First-principles data

stillwellite-(Ce) (CeSiBO₅) was studied in DFT-r2SCAN, where its calculated band gap equals 1.00 eV.
Within DD-r2SCANH with spin-orbit coupling, CaZnSi₃O₈ (space group P1̄) is found to have a calculated band gap of 8.37 eV.
IrSi (space group P2₁3) was studied in DFT-r2SCAN, where its calculated band gap equals 0.00 eV.
Fe₈Co₂Ga (space group C2/m) was studied in DFT-r2SCAN, where its calculated band gap equals 0.00 eV.